Calculations on monoclinic ScOF in P21/c with r²SCAN + SOC yield a valence spin splitting of 0.00 meV, a valence spin splitting coefficient α of 0.00 eV Å, a conduction spin splitting of 0.00 meV and a conduction spin splitting coefficient α of 0.00 eV Å. With r²SCAN+U shifted to the HSE06 gap, we obtain for Y4Ni3MnO12 in P-1 a calculated onset above band gap of 0.07 eV, an onset of direct absorption at 10 per μm of 1.68 eV, a direct absorption at 589 nm of 32 per μm and an efficiency of an ideal solar cell 0.5 μm thick by direct absorption of 29.6 %.